Simulation summary

Within r²SCAN, Li11Nb12O36 [P1] is found to have a bulk over shear modulus of 1.69, a longitudinal sound speed of 6.56 km/s, a transverse sound speed of 3.78 km/s, a mean sound speed of 4.19 km/s, a Debye temperature of 565 K and a minimum lattice thermal conductivity of 1.6 W/(m K).